{"compound": "ZrNbNO₃", "space_group": "P2₁", "method": "HSE06", "lattice constant a [Å]": 5.061, "lattice constant b [Å]": 5.090, "lattice constant c [Å]": 5.285}
{"compound": "ZrTiPd₂Si₄", "space_group": "Pm", "system": "substitutional Ge on the Si site (site 4 of 4), 25% Ge", "method": "r2SCAN", "lattice constant a [Å]": 4.906, "lattice constant b [Å]": 3.703, "lattice constant c [Å]": 7.079, "mean distance from the doped site to its 9 nearest neighbours [Å]": 2.742, "change in volume per atom [%]": 2.568}